Simulation summary

Pd5Pt (C2/m)
functional: r²SCAN
⟨μ_spin(Pt)⟩ including induced moments: 0.48 Bohr magnetons